monoclinic HfO$_2$ in P2$_1$/c, no. 14, hafnium-site silver, total magnetic moment 0 μB for q = -1 and 1 μB for q = -2 / DD-r2SCAN (remark: such values missed their lab check) / reorganization energy in charge state -1, from the optimized geometry of charge state -2 1.20 eV / Huang–Rhys factor S for relaxation in charge state -1 from the geometry of charge state -2 36 / effective phonon energy ħΩ in charge state -1, along the -1/-2 configuration coordinate 28 meV / reorganization energy in charge state -2, from the optimized geometry of charge state -1 1.29 eV / Huang–Rhys factor S for relaxation in charge state -2 from the geometry of charge state -1 43 / effective phonon energy ħΩ in charge state -2, along the -1/-2 configuration coordinate 26 meV